Computed values

PBEsol predicts that the (100) facet of PdPtGe (space group I-4m2, no. 119) (slab thickness = 6.0 Å) has a surface energy σ of 1.37 J/m^2.